DFT results

Within r²SCAN + SOC, p-type conduction in orthorhombic F₃Sm (remark: The holes are so heavy that they may hop rather than move in bands, which the calculation assumes) is found to have a largest ratio of power factor to scattering time at 300 K of 15 ×10¹⁰ W/(m K² s), a largest ratio of power factor to scattering time at 600 K of 15 ×10¹⁰ W/(m K² s) and a largest ratio of power factor to scattering time at 900 K of 15 ×10¹⁰ W/(m K² s).

Within r²SCAN+U, Mn2Si(P2O7)2 in C2/c is found to have a lattice vibrational free energy at 50 K of 97 meV atom⁻¹, a lattice vibrational free energy at 100 K of 96 meV atom⁻¹, a lattice vibrational free energy at 200 K of 88 meV atom⁻¹, a lattice vibrational free energy at 298 K of 74 meV atom⁻¹, a lattice vibrational free energy at 600 K of 2 meV atom⁻¹ and a lattice vibrational free energy at 1000 K of -144 meV atom⁻¹.